Calculated properties

compound & symmetry & theory & remark & ΔH$_{mix}$ relative to Pd$_3$CuO (Pm$\bar{3}$m) and Co$_3$CuO (Pm$\bar{3}$m) [meV per atom] \\
\hline
Co$_2$PdCuO & P4/mmm, No. 123 & LDA (VWN) & doubtful: it includes the strain energy of another functional's geometry & 31.74 \\